First-principles data

crystal; system; functional; remark; lowest unoccupied level of the slab (after the step, with any gaseous product gone, relative to vacuum) [eV]
Ge(111), with one H on each top Ge atom; etch step (*Ge)SiBr3 + HF(g) → *GeH + SiBr3F(g) (HF breaking the last Si-Ge back bond), 1.25 nm² cell; r2SCAN+rVV10; its k-points omit Γ, so the gap may be too wide; -3.20